Calculated properties

formula & case & functional & remark & core-level Hf 4f7/2 binding energy (from the vacuum level of the adsorbate-free surface, calibrated to one measured line) [eV] \\
\hline
a-HfO$_2$ (6.7 OH/nm²) & surface Hf atom (bonded to 6 O, and to O of the adsorbate; 3.2 Å below the adsorbate-free surface's top heavy atom) beside intact adsorbed iPrOH, adsorbate coverage of 0.84 per nm² & r²SCAN ΔSCF on r²SCAN+rVV10 geometries & its lab check passed, but had no case like this; one small patch, and a learned potential made the glass; its calibration, in a metal, may not carry over; less sure for a transition metal in a compound & 20.80 \\